Calculated properties

ωB97M-V//r2SCAN+rVV10 predicts that the reaction Al(CH3)* + F* + CH4(g) → Al(CH3)2* + HF(g) at a top Al atom (originally bonded to 2 O and 2 F) on F-covered amorphous Al2O3 (7.2 F atoms/nm²) (1.11 nm² surface cell) (remark: not checked against measurements; a state may be metastable; one patch of a glass that a learned potential made; the surface is metastable, as it has a lower form) has a reaction energy of the ligand's uptake of 2.40 eV. r2SCAN+rVV10 predicts that the ligand transfer F* + SiCl(CH3)3 → Cl* + SiF(CH3)3, which hands Cl to a top Si atom (originally bonded to 3 O and 1 F) on α-cristobalite SiO2(101) with 4.9 F per nm² (1.63 nm² cell) (remark: this method missed its lab check on barriers) has an energy barrier from the adsorbed state of 1.93 eV, a transition-state energy relative to the separated reactants of 1.49 eV, a reverse barrier from the adsorbed products of 1.69 eV and a largest cumulative energy rise from any state to a later one on the reaction and desorption pathway of 1.93 eV. ωB97M-V/SMD//B3LYP-D4 with no outer waters predicts that the [Ni(C3H4N2)2(H2O)4]²⁺ complex in water (octahedral, triplet, ligand bound by 2 ring N, protonated at ring N ×2; ligand, in any protonation state: pyrazole) has a Ni IAO atomic charge of 1.37 e, a mean intrinsic atomic orbital charge per pyrazole ligand of 0.13 e, a ⟨q_IAO⟩ of the H₂O ligands of 0.09 e, an intrinsic atomic orbital (IAO) charge of the most positive hydrogen of 0.435 e and a net spin population (α − β) on Ni of 1.76. r2SCAN+rVV10 gives Nb on W's site beside N on Se's site in free-standing monolayer 2H-WSe2 (remark: a lower bound, as the guest's own compounds aren't counted; not checked against measurements) a formation energy in the neutral charge state (W-rich, bcc Nb and N2 gas as the Nb and N reservoirs) of -0.88 eV and a formation energy in the neutral charge state (Se-rich, bcc Nb and N2 gas as the Nb and N reservoirs) of -1.69 eV. transition-state theory on rev-vdW-DF2//r2SCAN+rVV10 gives the reaction C4H10O3P* + H2O → BuPO3H2 + OH* at a full inhibitor layer of butylphosphonic acid (bound by BuPO3H2 → PC4H10O3* + ½ H2; 5.7 per nm²) on bare Ru(0001) (1.57 nm² cell, gas at 10 Pa) (remark: r2SCAN+rVV10 missed its lab check on layers' densities and losses; a higher saddle may lie on the way; a lower path may exist; other bonds change too) a log10 of the rate constant of the reverse reaction in s⁻¹ at 250 °C of 10.8. HSE06 gives Pd3S [No. 63] (r²SCAN geometry, b < c < a setting) a Sharvin conductance per unit area through the (111) plane of 0.245 ×10¹⁵ S/m². rev-vdW-DF2 predicts that Mo_2 on fully CH3-terminated Si(111) (one CH3 on each top Si atom) (unreacted on the surface) (remark: the same calculation in r2SCAN+rVV10 missed its lab check; rests on an intact structure that is metastable against reacting with the surface) has an energy of the heaped or upright form less the flat-lying form of 0.08 eV. HSE06-D3(BJ)//r2SCAN+rVV10 gives the reaction Si2H6(g) → SiH3* + SiH3* (dissociative adsorption) at the two atoms of one dimer (bare Si and bare Si) on Si(001)-2×1 with H background coverage around the reaction site and one Sn atom just beneath that site (2.36 nm² surface cell) (remark: r2SCAN+rVV10 missed its lab check on barriers) an energy barrier measured from the adsorbed state of 0.64 eV, a transition-state energy relative to the separated reactants of -0.04 eV, a reverse reaction barrier of 2.76 eV and an energetic span of the reaction path (largest rise from any state to a later one) of 0.64 eV. HSE06 ΔSCF on r2SCAN geometries gives an O atom (neighbours Zn at 1.96 Å (which has 4 O), Zn at 2.09 Å (5 O), In at 2.16 Å (6 O), In at 2.18 Å (6 O)) in amorphous In-Ga-Zn-O (In:Ga:Zn = 5:1:3) (sample 1, generated by quenching, no defect introduced) (remark: not checked against measurements; a learned potential made the glass) an O 1s core-level binding energy shift relative to the O average in the defect-free film of 0.15 eV. r2SCAN+rVV10 gives a C atom (bonded to N and 2 C; one of 2 alike) of intact adsorbed benzotriazole on amorphous HfO2 with 6.7 OH per nm² (coverage 0.84 per nm²) (remark: one small patch, and a learned potential made the glass) a C–N bond length of 1.37 Å, a minimum C–C bond length of 1.40 Å, a largest bond length d(C–C) of 1.41 Å and a z coordinate relative to the highest non-hydrogen atom of the slab without adsorbate of -0.8 Å. LC-ωPBE-D3(BJ)/SMD//B3LYP-D4 gives the aqueous oxidation of the Si-Si bond of SiH-Si at a corner of a ten-atom cage cut from silicon and capped with H, as on a (111) face (a cluster model of silicon) by HO2⁻ (3 further explicit waters, etchant at 1 mol/L, multistep oxidation) (remark: this method missed its lab check) an effective activation Gibbs energy at 25 °C (maximum rise above the lowest preceding minimum, reactants included) of 71.7 kJ mol⁻¹ and a base-10 logarithm of the per-bond Eyring rate in s⁻¹ at 25 °C and an etchant concentration of 1 mol L⁻¹ of 0.2. r2SCAN predicts that an O atom (bonded to 2 In and 1 Zn; to 3 In without the defect; 2.48 Å from the defect) at interstitial H (charge -1; as a hydroxyl; nearest metals Ga at 2.4 Å, In at 2.5 Å, Zn at 2.7 Å, In at 2.9 Å and In at 3.0 Å) in low-density non-crystalline InGaZnO4 (mass density 4.75 g/cm³) (remark: not checked against measurements; a learned potential made the glass; metals trap two of the electrons, and in HSE06 such forms are almost never as stable as charge +1; without the cell's charged background, about 0.2 eV higher per unit of positive charge; with the core hole its sign may differ) has an initial-state oxygen 1s core-electron binding energy minus its mean value in the film without defects of -0.66 eV and a change in the atom's initial-state O 1s binding energy on introducing the defect of -0.26 eV.